First-principles data

## CuMg2InSe4 [Cm], electrons
r2SCAN+SOC results
remark: The undoped crystal's own electrons and holes change the coefficient by 10 μV/K or more up to 10¹⁸ per cm³ at 600 K and up to 10¹⁹ at 900 K, and the second set's often at heavier doping and lower temperature too. Those values hang on the gap, and on giving electrons and holes the same relaxation time. r2SCAN usually makes a gap too narrow. HSE06 gives these bands a gap of 1.02 eV
largest ratio of power factor to scattering time at 900 K with a thermopower of at least 100 μV/K in magnitude: 7.6 ×10¹⁰ W/(m K² s)

## triclinic C8H11NO7 [P-1]
r2SCAN and r2SCAN+rVV10 results
total (electronic + ionic) dielectric constant: 5.8

## rhombohedral Al2Zn3Se6 [R3]
r2SCAN results
maximum longitudinal piezoelectric coefficient e_33*: 0.11 C/m2
longitudinal piezoelectric d constant maximised over direction: 2.0 pC/N
max. shear d coefficient: 3.4 pC/N
abs(d_h): 1.4 pC/N
effective g_33 along the optimum direction: 25.8 mV m/N
largest squared electromechanical coupling coefficient for thickness vibration: 0.2 %

## La2InGaO6 [P21/c]
r2SCAN results
remark: without LO-TO splitting
highest-frequency Γ mode without LO–TO splitting: 651 cm^-1

## orthorhombic Sb2O6S [P21212]
r2SCAN+rVV10 results
calculated E_g: 4.45 eV

## epsilon-FeSi-type nickel monosilicide
r2SCAN results
vibrational free energy F_vib at T = 50 K: 44 meV atom⁻¹
vibrational free energy F_vib at T = 100 K: 42 meV atom⁻¹
vibrational free energy F_vib at T = 200 K: 30 meV atom⁻¹
vibrational free energy F_vib at T = 298 K: 8 meV atom⁻¹
vibrational free energy F_vib at T = 600 K: -100 meV atom⁻¹
vibrational free energy F_vib at T = 1000 K: -301 meV atom⁻¹

## hexagonal barium titanate, electron carriers
HSE06+SOC results
S (900 K, doping 1e+18 cm⁻³): -656 μV/K
S (900 K, doping 1e+19 cm⁻³): -460 μV/K
S (900 K, doping 1e+20 cm⁻³): -278 μV/K
S (900 K, doping 1e+21 cm⁻³): -170 μV/K

## trigonal V2CoBaO8 [P-3]
r2SCAN+U results
vibrational free energy F_vib at T = 50 K: 73 meV atom⁻¹
vibrational free energy F_vib at T = 100 K: 71 meV atom⁻¹
vibrational free energy F_vib at T = 200 K: 61 meV atom⁻¹
vibrational free energy F_vib at T = 298 K: 45 meV atom⁻¹
vibrational free energy F_vib at T = 600 K: -41 meV atom⁻¹
vibrational free energy F_vib at T = 1000 K: -210 meV atom⁻¹

## tetragonal ordered AlSb0.5P0.5 [I-42d]
r2SCAN and r2SCAN+rVV10 results
ordinary index of refraction n_o (E ⊥ c): 3.009
refractive index for light polarized along the c axis: 3.006

## monoclinic ordered RhTeI0.5Br0.5 [Cm], T = 600 K
r2SCAN+rVV10 results
phonon frequency below which 50% of the heat is carried for a grain size of 100 nm: 50 cm^-1
phonon frequency below which 90% of the heat is carried for a grain size of 100 nm: 82 cm^-1

## Sr7H12Cl2 [P-6], electrons
HSE06+SOC results
maximum power factor divided by relaxation time at room temperature: 13 ×10¹⁰ W/(m K² s)
maximum power factor divided by relaxation time at 600 K: 30 ×10¹⁰ W/(m K² s)
maximum power factor divided by relaxation time at 900 K: 37 ×10¹⁰ W/(m K² s)

## Hg2GeO4 [Fddd], at 300 K
r2SCAN+rVV10 results
κ_lat (a axis): 2.5 W/(m·K)
lattice contribution to the b-axis thermal conductivity: 1.5 W/(m·K)
LTC along the c-axis: 5.1 W/(m·K)

## orthorhombic sodium iodate [Pnma]
HSE06 results
high-frequency relative permittivity: 3.07
optical refractive index: 1.75
birefringence magnitude: 0.159
optical reflectivity at photon energies below E_g: 0.075
electronic polarizability: 7.20 Å³ per formula unit
lab value: refractive index = 1.74 (orthorhombic, at 589 nm, greatest principal value)

## tetragonal HfLa2N2Se2 [I4/mmm]
HSE06+SOC results
undoped Seebeck coefficient at 900 K: -186 μV/K

## La2Rh3Sn5 [Ibam]
r2SCAN results
per-axis rms displacement of La atoms from equilibrium at 298 K: 0.093 Å
per-axis rms displacement of Rh atoms from equilibrium at 298 K: 0.091 Å
per-axis rms displacement of Sn atoms from equilibrium at 298 K: 0.087 Å

## NiBr2 [R-3m]
r2SCAN+U+rVV10 results
total magnetic moment per atom: 0.00 Bohr magnetons per atom